Simulation summary

SnTe$_2$ in R-3m, #166, on the lattice of ZrTe2 | r²SCAN+D3(BJ) | density of states within about 0.2 eV of the Fermi energy 0.394 states/eV per atom
Nb$_4$WC$_2$N$_3$ in P-6m2, #187 | HSE | density of states within about 0.2 eV of the Fermi energy 0.297 states/eV per atom
Ca$_2$RuZnO$_6$ in I4/m, #87 | r²SCAN | density of states within about 0.2 eV of the Fermi energy 0.246 states/eV per atom | DOS spin polarization near E$_F$ 100 % | maximum spin magnetic moment on a single atom 1.210 μB
MnCu$_2$Ga in Fm-3m, #225 | r²SCAN | density of states within about 0.2 eV of the Fermi energy 0.303 states/eV per atom | Fermi-surface average of v$_F$ 8.417 10⁵ m/s | DOS spin polarization near E$_F$ -9.79 % | maximum spin magnetic moment on a single atom 3.927 μB
Cu$_2$Ti in Cmcm, #63 | HSE | density of states within about 0.2 eV of the Fermi energy 0.184 states/eV per atom
TiZrV$_2$Si$_2$ in I4mm, #107 | r²SCAN+SOC | density of states within about 0.2 eV of the Fermi energy 0.516 states/eV per atom
MnFe$_2$ in Cmcm, #63, +1.2% biaxial strain in the (100) plane | mBEEF | density of states within about 0.2 eV of the Fermi energy 1.190 states/eV per atom
Sr$_2$CuIn$_3$ in Cm, #8 | r²SCAN | density of states within about 0.2 eV of the Fermi energy 0.523 states/eV per atom | orientationally averaged unscreened plasma frequency 3.440 eV | directionally averaged resistivity–mean free path product 21.00 10⁻¹⁶ Ω m²
IrAg2CuAl4 in P3m1, +1.6% uniaxial strain along [11-20], other dimensions held | r²SCAN+rVV10+SOC | density of states within about 0.2 eV of the Fermi energy 0.231 states/eV per atom
ordered VW$_{0.5}$Mo$_{0.5}$ in Fm-3m, #225, at 3 GPa | LAK | density of states within about 0.2 eV of the Fermi energy 0.857 states/eV per atom | Fermi-surface average of v$_F$ 5.394 10⁵ m/s
ZrMnAu4 in C2/m | GGA-PBEsol | density of states within about 0.2 eV of the Fermi energy 0.428 states/eV per atom | DOS spin polarization near E$_F$ 29.62 % | VRH shear modulus G 46.18 GPa | Young's modulus E in the Hill approximation 125.9 GPa | maximum spin magnetic moment on a single atom 4.020 μB | VRH Poisson's ratio 0.364
HfWZr$_2$C$_4$ in Pmmm, #47 | HSE | density of states within about 0.2 eV of the Fermi energy 0.256 states/eV per atom
Sc$_3$WO in Pm-3m, #221 | GGA-PBEsol | density of states within about 0.2 eV of the Fermi energy 0.539 states/eV per atom | VRH shear modulus G 72.28 GPa | Young's modulus E in the Hill approximation 183.8 GPa | stiffness matrix element C11 204.1 GPa | stiffness matrix element C12 98.97 GPa | stiffness matrix element C44 89.49 GPa
Hf2SSe2Te in P3m1, on the lattice of Ge2SSe2Te | HSE12s | density of states within about 0.2 eV of the Fermi energy 0.183 states/eV per atom
L12 TiIr$_3$, at 5 GPa | GGA-PBEsol | density of states within about 0.2 eV of the Fermi energy 0.649 states/eV per atom | Fermi-surface average of v$_F$ 5.018 10⁵ m/s
Ti4AuC2S in P-6m2 | LDA | density of states within about 0.2 eV of the Fermi energy 0.590 states/eV per atom
Fe$_2$Co$_3$Si in P-3m1, #164 | rSCAN | density of states within about 0.2 eV of the Fermi energy 0.307 states/eV per atom | DOS spin polarization near E$_F$ -5.23 % | maximum spin magnetic moment on a single atom 3.083 μB
Nb$_2$VMn$_3$ in P4/mmm, #123, +3% biaxial strain in the (110) plane, other dimensions held | SOGGA | density of states within about 0.2 eV of the Fermi energy 0.407 states/eV per atom | elastic strain energy 37.21 meV/atom | direction-averaged in-plane stress σ$_{ip}$ (positive for tension) 14.63 GPa
Ge$_2$SiC in P3m1, #156 | HSE | density of states within about 0.2 eV of the Fermi energy 0.097 states/eV per atom
Hf$_2$TiSe$_4$Te$_2$ in P3m1, #156, +2.25% shear strain between [11-20] and [0001] | SG4 | density of states within about 0.2 eV of the Fermi energy 0.263 states/eV per atom
Ta$_2$WV in P4/mmm, #123 | optB88-vdW | density of states within about 0.2 eV of the Fermi energy 1.263 states/eV per atom | Fermi-surface average of v$_F$ 4.715 10⁵ m/s
In2B3P5 in Imm2 | HSE | density of states within about 0.2 eV of the Fermi energy 0.049 states/eV per atom
Y$_4$Ir$_3$Pd in P4/mmm, #123 | LDA | density of states within about 0.2 eV of the Fermi energy 0.498 states/eV per atom
Ti$_2$Ru$_3$Ga in P4/mmm, #123 | r²SCAN (remark: doubtful) | density of states within about 0.2 eV of the Fermi energy 0.430 states/eV per atom
Al2Rh in C2/m | HSE | density of states within about 0.2 eV of the Fermi energy 0.353 states/eV per atom
K$_3$NaN$_4$Br$_2$ in Cm, #8 | r²SCAN+SOC | density of states within about 0.2 eV of the Fermi energy 0.549 states/eV per atom
AuCu I, -2.4% uniaxial strain along [001] | HSE | density of states within about 0.2 eV of the Fermi energy 0.216 states/eV per atom
Ga$_2$Al$_2$N$_3$P in P3m1, #156 | LAK | density of states within about 0.2 eV of the Fermi energy 0.027 states/eV per atom
rutile VO$_2$ in P4$_2$/mnm, #136, at 4.5 GPa | r²SCAN | density of states within about 0.2 eV of the Fermi energy 0.439 states/eV per atom | DOS spin polarization near E$_F$ 100 % | maximum spin magnetic moment on a single atom 0.949 μB
TaNbWCu in P4mm, #99 | r²SCAN | density of states within about 0.2 eV of the Fermi energy 0.870 states/eV per atom | Fermi-surface average of v$_F$ 3.180 10⁵ m/s | orientationally averaged unscreened plasma frequency 4.932 eV | ħω_p,ab 4.775 eV | c-axis unscreened plasma energy 5.233 eV | directionally averaged resistivity–mean free path product 8.944 10⁻¹⁶ Ω m²
Zr$_3$Ti$_3$CoSe$_2$ in P-62m, #189 | HISS | density of states within about 0.2 eV of the Fermi energy 0.402 states/eV per atom
TiV3 in Fm-3m | r²SCAN | density of states within about 0.2 eV of the Fermi energy 1.813 states/eV per atom | Fermi-surface average of v$_F$ 3.364 10⁵ m/s | orientationally averaged unscreened plasma frequency 6.805 eV | directionally averaged resistivity–mean free path product 4.129 10⁻¹⁶ Ω m²